Calculated properties

1. hexagonal TaN in P-6m2, (10-10) cleavage through a layer of substitutional Mo on Ta sites, WC-type structure, 2.95 Mo per nm² or 1 per 4 primitive cells of the plane, neutral cell, cut between atomic planes 1.70 Å apart, with N outermost on one side and Ta on the other: r²SCAN (remark: not checked against measurements; r2SCAN probably overstates the clean faces' magnetism; the clean faces are a reconstruction, which may need heat to form) E_seg per Mo atom (bulk → relaxed cleavage surface, negative values weaken cohesion) -0.02 eV, relaxed (W_sep − W_sep,pure)/W_sep,pure -0.2 %, energy per unit cross-sectional area to cleave into two relaxed surfaces 4.16 J m⁻²